{"compound": "monoclinic HfO2", "space_group": "P21/c", "system": "interstitial W, charge +2, atom: Hf with 7 O at 2.04 to 2.31 Å and 1 W at 2.55 Å, 2.5 Å from the defect", "method": "HSE06 ΔSCF on r2SCAN geometries", "remark": "such values missed their lab check, which had only other elements; the frozen core may make Hf's shifts 10 to 20% too large", "Hf 4f core-level shift relative to the perfect crystal [eV]": -0.73}